[RPBE on r2SCAN geometries] AlSc (Pm-3m, cubic), Ta solute, chemical potentials bounded by the elemental phases or spontaneous vacancy formation, competing compounds not considered (remark: the same calculation in r2SCAN missed its lab check): equilibrium E_a for Sc-vacancy-assisted diffusion from the ground-state site, Sc-rich = 4.13 eV, Q (V_Sc mechanism, equilibrium, Al-rich, from the most stable site) = 1.61 eV